Computed values

Ag₂Al₂TeS₃ (space group C2), (110) slab, Te-terminated, with Al beneath, from the bulk band edges by r²SCAN => electron affinity 3.97 eV
reidite (ZrSiO₄) (space group I4₁/a), (001) slab, terminated by 2 O, with ZrSi beneath, from the bulk band edges by r²SCAN => electron affinity 3.17 eV
Ca₅Sb₂As₂ (space group Cmce), (100) slab, As-terminated, with 2 Ca beneath, from the bulk band edges by r2SCAN+rVV10 => electron affinity 4.07 eV
SnF₃ (space group Fm-3m), (100) slab, F-terminated, with Sn₂F₄ beneath, from the bulk band edges by r²SCAN => electron affinity 4.48 eV
KPdPS₄ (space group P4₂/mnm), (112) slab, terminated by a half layer of P, with S beneath, from the bulk band edges by HSE => electron affinity 3.52 eV
Ba3(BO3)As (space group P63/mmc), (11-24) surface, ending in BaO over BaBOAs, from the bulk band edges by HSE => electron affinity 0.67 eV
Sn₂OF₅ (space group C2/m), (100) slab, F-terminated, with F and F beneath, from the bulk band edges by r²SCAN => electron affinity 6.00 eV
Ba3Cr2WO9 (space group P63/mmc), (10-12) surface, ending in half a plane of Ba over BaO2, from the bulk band edges by HSE => electron affinity 0.94 eV